| Formula | Space group | Theory | Remark | Result |
|---|---|---|---|---|
| BaMnCm2S5 | I4/mcm | r2SCAN meta-GGA | - | separation of the two highest valence bands in the VBM spin channel 0.00 eV |
| Cs3VO3Se | P21/m | r²SCAN+SOC | - | SOC-corrected r2SCAN band gap 3.12 eV |
| Ge2 Sc5 Se2 | Cmce | r2SCAN meta-GGA | - | density of states at the Fermi level 0.59 per eV per atom |
| Pd5Pt4Ga4 | I4/m | r2SCAN meta-GGA | - | average Pd Bader charge -0.25 e; average Pt Bader charge -0.49 e; average Ga Bader charge 0.80 e |
| Ca1 Cl6 Rb1 Ti1 | C2/c | r²SCAN+U+rVV10 | - | hole band mass in a direction inclined at 4° to [100] 8.6 m_0; effective hole mass parallel to b 48 m_0 |
| Ca3 Ni6 Zn2 | Im-3m | r2SCAN meta-GGA | metallic, and in good metals electrons carry most of the heat | bulk modulus divided by modulus of rigidity 1.91; longitudinal wave velocity 5.06 km/s; transverse wave speed c_T 2.81 km/s; mean sound velocity v_m 3.13 km/s; T_Debye 372 K; lower limit of lattice thermal conductivity 0.95 W/(m K) |
| Cl12 Cr1 Cu5 | C2/m | r²SCAN+U+rVV10 | - | net magnetic moment μ 0.00 μ_B/atom |
| Nb3SiC | Cmcm | r2SCAN meta-GGA | - | unscreened intraband plasma energy 3.63 eV; unscreened plasma energy (minimum over polarisation directions) 2.83 eV; energy of the lowest plasmon mode 20.38 eV; solar-weighted absorptance of an optically thick sample 42 %; VLT (10 nm film) 21 %; hyperbolic bandwidth 0.00 eV |